Calculated properties

r²SCAN predicts that the (100) surface of FePt2Ni8 (C2/m) (18.5 Å film) has a density of electronic states g(E) within roughly 0.2 eV on either side of the Fermi level of 0.841 states/eV per atom, a DOS spin polarization near EF of -63.83 % and a largest local spin magnetic moment μ_spin of 3.199 μB.
MACE-MPA-0+D3(BJ) (machine-learned potential) predicts that the neutral point defect V_Y in YTaO4 (yttrium orthotantalate) (Pmn21) (24-site supercell, all Δμ = 0 relative to the elemental phases) has an E_form of 13.05 eV.